Calculated properties

Crystal  Symmetry  System  Theory  Remark  Result
Li2CsTeCl  I4mm, tetragonal  -  r2SCAN-L  doubtful  hole mass (harmonic mean over directions) 1.240 m_e
Li4OBr2  I4/mmm, tetragonal  ε_[110] = +2.25%, uniaxial  GGA-PBEsol  -  volume 15 Å³/atom